Simulation summary

| Formula | Symmetry | System | Theory | CQ(⁶⁷Zn) [MHz] | Local spin population from Voronoi analysis [electrons] |
|---|---|---|---|---|---|
| wurtzite zinc oxide | P6_3mc | substitutional nitrogen on the oxygen site complexed with substitutional lithium on the zinc site, charge -1, spin 1/2, about C3v symmetry, nucleus: Zn with 1 N at 1.93 Å and 3 O at 1.98 to 2.02 Å, 1.93 Å from the atom with the most spin, mean of 3 alike | DD-PBE0 on HSE06 geometries | -18.8 | 0.013 |